First-principles data

1. orthorhombic Ti2RuPt5 in Pbam, Ti_{Ru}^0, 32-atom simulation cell, with respect to the elemental phases: DFT (r2SCAN) formation energy -0.71 eV
2. trigonal Ta2NbB6 in P-31m, v_{Ta}^0, 27-atom simulation cell, with respect to the elemental phases: WC (remark: doubtful: it includes the strain energy of another functional's geometry) formation energy 1.28 eV
3. rhombohedral PtCu3Al3 in R3m: GAM DOS within ~0.4 eV of EF 0.338 states/eV per atom
4. Sr2Au4AgGa3 in C222, Zn substituting for Ga (4-fold site), 1 in 9: DFT (r2SCAN) ΔE_sub 0.21 eV
5. NpIr2Si2 in P4/nmm: DFT (r2SCAN) (remark: not the ground state) DOS within ~0.4 eV of EF 0.811 states/eV per atom, DOS spin polarization near EF 45.64 %, largest local magnetic moment (spin contribution) 3.473 μ_B
6. rhombohedral ordered AlP0.5As0.5 in R3m, As_{P}^0 (site 4 of 4), 48 atoms/cell: hybrid DFT (HSE06) theoretical max. energy gap near EF 1.973 eV, theoretical energy of the lowest unoccupied state relative to the highest occupied state 1.973 eV
7. trigonal Zr8Al4CN3 in P-3m1, F_{N} (site 2 of 2), sublattice concentration 1/9: HSEsol DOS within ~0.4 eV of EF 0.323 states/eV per atom
8. cubic MgY2Ag in Fm-3m, Cu_{Ag}, sublattice concentration 1/8: DFT (r2SCAN) a-axis lattice constant 7.408 Å, average distance from the impurity site to the 8 nearest atoms 3.145 Å, volumetric strain based on volume per atom -0.780 %
9. orthorhombic Zr3SeS in Cmcm: PET-MAD-S 1.6 (machine-learned potential) cell volume per atom 21.2 Å3/atom
10. monoclinic NaSbSe2 in C2/m: hybrid DFT (HSE06) a-axis lattice constant 7.104 Å, lattice parameter b 4.101 Å, cell length c 7.430 Å, ρ_calc 4.899 g cm⁻³, mean nearest-neighbour (NN) spacing 2.912 Å, Se–neighbour distance averaged over the 6 closest atoms 2.953 Å [expt.: NaSbSe2 (β, NaCl type, high-temperature modification, Fm-3m): density 4.68 g/cm³ (directly measured, not X-ray density)]
11. cubic LiBa4Ta3O12 in Im-3m, v_{Ba}^0, 40 atoms/cell: r2SCAN+D3(BJ)-ATM net spin magnetization integrated over the cell 2 μ_B, largest local magnetic moment (spin contribution) 0.175 μ_B
12. tetragonal CaNiSi3 in I4mm, (100)-oriented surface, 6.1 Å slab: PET-OMat-S (machine-learned potential) surface energy σ 0.95 J/m2